Te2Se (P1) by vdW-DF-cx -> highest zone-center phonon frequency of the computed cell 156.0 cm-1, mixing energy relative to Te and Se in the P3121 structure -29.78 meV per atom
Cd4TeS3 (P-43m, no. 215) by PET-MAD-S 1.6 (machine-learned potential) -> highest zone-center phonon frequency of the computed cell 263.9 cm-1, mixing enthalpy with respect to F-43m CdTe and F-43m CdS 31.21 meV per atom